| Formula | Space group | System | Theory | Remark | Surface energy [J/m²] |
|---|---|---|---|---|---|
| trirutile-type Li2GeF6 | - | (001)-oriented surface, 8.8 Å slab | PET-MAD-S 1.6 (machine-learned potential) | - | 0.38 |
| PtScMg | No. 62 | (001)-oriented surface, 4.1 Å slab | DFT-r2SCAN | - | 1.11 |
| Zn2Au2La | No. 139 | (100)-oriented surface, 4.1 Å slab | r2SCAN+SOC | doubtful: it includes the strain energy of another functional's geometry | 1.14 |
| CoRh | No. 12 | (001)-oriented surface, 8.6 Å slab | DFT-PBEsol | - | 2.74 |
| Hf2MoIn | P4/mmm | (110) surface, 9.7 Å film | PET-OMAD-S (machine-learned potential) | - | 1.83 |
| RuW2Se4 | No. 2 | (100)-oriented surface, 13.1 Å slab | DFT-PBEsol | - | 0.39 |
| SnGeSeTe | R3m | (11-20) surface, 4.2 Å film | MACE-MPA-0 (machine-learned potential) | - | 0.16 |
| Pt3Co | No. 221 | (111)-oriented surface, 11.1 Å slab | vdW-DF-cx+SOC | doubtful: it includes the strain energy of another functional's geometry | 2.14 |
| Cu3Ag2 | No. 139 | (101)-oriented surface, 8.2 Å slab | DFT-HSE06 | doubtful: it includes the strain energy of another functional's geometry | 1.19 |
| CoLuH3 | No. 63 | (100)-oriented surface, 7.1 Å slab | DFT-PBEsol | - | 1.73 |
| IrSrSi | No. 129 | (100)-oriented surface, 12.2 Å slab | MACE-MPA-0 (machine-learned potential) | - | 0.94 |
| CuBaBSe3 | No. 12 | (001)-oriented surface, 21.2 Å slab | SCAN+rVV10 | doubtful: it includes the strain energy of another functional's geometry | 0.25 |
| In3NSb2 | No. 119 | (100)-oriented surface, 8.4 Å slab | DFT-HSE06 | doubtful: it includes the strain energy of another functional's geometry | 0.25 |
| HgZn4Se2Te3 | R3m | (11-20) surface, 6.3 Å film | DFT-HSE06 | - | 0.23 |
| Mg2SrF6 | No. 162 | (11-20)-oriented surface, 5.2 Å slab | PET-MAD-S 1.6+D3(BJ) (machine-learned potential) | - | 0.79 |
| WTa2C3 | No. 139 | (001)-oriented surface, 19.8 Å slab | DFT-r2SCAN | - | 1.32 |
| LaLiGe2 | No. 62 | (001)-oriented surface, 5.4 Å slab | MACE-MPA-0 (machine-learned potential) | - | 0.87 |
| AlGa2Ni3 | No. 123 | (110)-oriented surface, 4.0 Å slab | MACE-MPA-0 (machine-learned potential) | - | 1.24 |
| Pt3Zn2 | P4/mmm | (110) surface, 6.0 Å film | DFT-PBEsol | - | 1.95 |
| CuPt3Y2 | No. 194 | (10-10)-oriented surface, 14.1 Å slab | HISS | doubtful: it includes the strain energy of another functional's geometry | 1.73 |
| MoW2 | No. 63 | (001)-oriented surface, 4.5 Å slab | PET-OMat-S (machine-learned potential) | - | 2.91 |
| AuPd2Y2 | No. 127 | (100)-oriented surface, 3.7 Å slab | DFT-HSE06 | doubtful: it includes the strain energy of another functional's geometry | 1.31 |
| Ta2NbCo9 | R-3m | (0001) surface, 6.2 Å film | MACE-MPA-0 (machine-learned potential) | - | 2.58 |
| CoFe3Ta2 | No. 194 | (10-10)-oriented surface, 12.2 Å slab | DFT-PBEsol | - | 3.30 |
| CuWTi | No. 129 | (100)-oriented surface, 6.3 Å slab | PET-OMat-S (machine-learned potential) | - | 2.64 |
| CoTiSi | No. 11 | (010)-oriented surface, 7.3 Å slab | DFT-r2SCAN | doubtful: it includes the strain energy of another functional's geometry | 2.75 |
| NbCoGe | Pnma | (010) surface, 3.7 Å film | DFT-r2SCAN | - | 2.29 |
| In4GeS3 | I4/mmm | (100) surface, 5.6 Å film | PET-MAD-S 1.6 (machine-learned potential) | - | 0.30 |
| AgNiSc2 | No. 123 | (110)-oriented surface, 9.0 Å slab | DFT (LDA) | doubtful: it includes the strain energy of another functional's geometry | 1.39 |
| SrTe2 | No. 140 | (100)-oriented surface, 13.8 Å slab | DFT-PBEsol | - | 0.47 |
| Cs2NiPo2 | Immm | (100) surface, 7.9 Å film | GAM | doubtful: it includes the strain energy of another functional's geometry | 0.21 |
| Ta3Te4 | No. 176 | (0001)-oriented surface, 8.9 Å slab | DFT-PBEsol | - | 1.01 |